We ran SevenNet-l3i5 (machine-learned potential) on ordered Hf0.4Zr0.6O2 [C2/m] (remark: without LO-TO splitting) and found that its highest-frequency Γ mode without LO–TO splitting is 628 cm-1.